First-principles data

crystal & case & functional & remark & result \\
\hline
W(110) (clean) & band of the W-F stretch of F bonded to Mo and W (mixed with the antisymmetric Mo-F stretch of F bonded to Mo and W; 3 modes per cell) at the reacting site after the step MoF6 → MoF5* + F*, 1.1 nm² per periodic cell & rev-vdW-DF2 & not checked against measurements; the product may have lower forms & I$_{IR}$ per cell (E ⊥ surface) 1.6 km/mol \\
θ-aluminum(III) oxide & hafnium–hydrogen complex (Hf$_{Al}$–H$_{i}$), charge -1, spin 1/2, on the Al site with 6 O at a mean 1.93 Å, about Cs symmetry, nucleus: O with 3 Al at 1.79 Å, 3.27 Å from the atom with the most spin & r2SCAN on HSE06 geometries & - & oxygen-17 quadrupole coupling constant (QCC) 2.81 MHz; Voronoi spin population of the atom 0.011 electrons \\
alpha-quartz silicon(IV) oxide & carbon–germanium complex (C$_{Si}$–Ge$_{Si}$), ground-state structure at each charge state q & r2SCAN meta-GGA & the supercell may bias an open shell's anisotropy; not checked against measurements & lowest principal value of the force dipole tensor at defect charge q = +1, Fermi level at the top of the valence band (positive when it dilates the crystal) -5.6 eV; P$_2$ (principal elastic dipole components ordered P$_1$ ≤ P$_2$ ≤ P$_3$, positive = expansive), q = +1, E$_F$ = E$_{VBM}$ -4.8 eV; largest elastic dipole eigenvalue at charge +1, Fermi energy at the valence-band maximum (positive if the lattice expands) 2.4 eV \\
In–O bond cleavage in In(OH)$_2$(H$_2$O)-OIn(OH)$_2$(H$_2$O) (a cluster model of In$_2$O$_3$) by H$_2$O$_2$ in aqueous solution with the reagent's O–O bond left intact & 3 added explicit waters, c(etchant) = 1 mol/L, via initial addition of the new group to the metal & ωB97M-V/C-PCM//B3LYP-D4 & this method missed its lab check; the change with temperature is unreliable; the metal has fewer neighbors than in many solids, so may react far more easily than its film; the metal may hold too few waters; ωB97M-V's barriers on metals are below measured ones; forms with a further bridge, which can be much lower, were left out & log10 of the reaction rate per bond in 1/s from the Eyring equation at 80 °C with 1 M etchant 6.7 \\